Calculated properties

Compound	Space group	Theory	Result
Ti3Nb3Sn2	Pmm2	DFT-r2SCAN	worst-axis resistivity scaling figure of merit ρ0 × λ 15.5 ×10⁻¹⁶ Ω m²; degree of transport spin polarisation 7 %
SrRhBi	P21/c	r²SCAN+rVV10	worst-axis resistivity scaling figure of merit ρ0 × λ 95.7 ×10⁻¹⁶ Ω m²